Crystal & System & Functional & Remark & Log10 of the uptake rate on oxidised Ru over that on HfO2 (150 °C) & Log10 of the uptake rate on oxidised Ru over that on HfO2 (250 °C) \\
\hline
disordered RuO2 layer on Ru(0001), with 3.8 OH per nm² (a model of ruthenium's native oxide) versus amorphous HfO2 with 6.7 OH per nm² & initial uptake of tetrakis(dimethylamido)hafnium after the inhibitor (dimethylamino)trimethylsilane (100 Pa; a layer with a one-molecule gap in each cell wherever it stays), precursor at 10 Pa & transition-state theory on optB88-vdW//r2SCAN+rVV10 (no better than guessing on published processes) & r2SCAN+rVV10 missed its lab check on sticking probabilities; first steps on ideal surfaces, not a film's selectivity; one patch of a glass that a learned potential made; this approach missed its lab check on selectivity; uptake on HfO2 is rough; uptake on oxidised Ru is rough & -3.8 & -4.3 \\